Within LDA, LiSiNO (#59) (same cell size and shape as LiTiNO) is found to have a mean electronic relative permittivity of 4.524 and a long-wavelength refractive index (mean over directions) of 2.127.